Computed values

Task: estimate the r²SCAN result for Pb5SnS4Se2 (P-3m1, no. 164).
Answer: formation energy -0.64 eV atom⁻¹

Q: What does AM05 give for CaSc2AlO (P4/mmm, no. 123)?
A: The formation energy is -1.39 eV atom⁻¹.

Q: What does BEEF-vdW give for ScAuSe2 (R-3m, no. 166)?
A: The formation energy is -1.04 eV atom⁻¹.

Task: estimate the r²SCAN+D3(BJ) result for KSe (P63/mmc).
Answer: formation energy -1.13 eV atom⁻¹

Task: estimate the r²SCAN result for Rh3Mg2In (P-3m1, no. 164).
Answer: formation energy -0.57 eV atom⁻¹

Q: What does LDA give for CdZn3S3Se (P3m1, no. 156)?
A: The formation energy is -0.78 eV atom⁻¹.

Task: estimate the r²SCAN+rVV10 result for Hf2PtNi (Amm2).
Answer: formation energy -0.83 eV atom⁻¹

Q: What does PET-MAD-S 1.6 (machine-learned potential) give for Ba8Sb3P (Amm2, no. 38)?
A: The formation energy is -1.08 eV atom⁻¹.

Task: estimate the r²SCAN+rVV10 result for TiRh2Al (P4/mmm, no. 123).
Answer: formation energy -0.99 eV atom⁻¹

Task: estimate the r²SCAN+rVV10 result for stannite-type Cu2ZnGeSe4 (remark: doubtful: it includes the strain energy of another functional's geometry).
Answer: formation energy -0.42 eV atom⁻¹

Q: What does GGA-PBEsol give for Na3Ba2CaP2Sb (Amm2, no. 38)?
A: The formation energy is -0.80 eV atom⁻¹.

Q: What does r²SCAN+D3(BJ) give for TaZrS3Te (P3m1, no. 156)?
A: The formation energy is -1.24 eV atom⁻¹.